First-principles data

Within HSE06, lone Sn in HfO2, 2 nm on 1.6 nm of SiO2 with a dipole of +0.3 V is found to have a binding energy of 0.000 eV.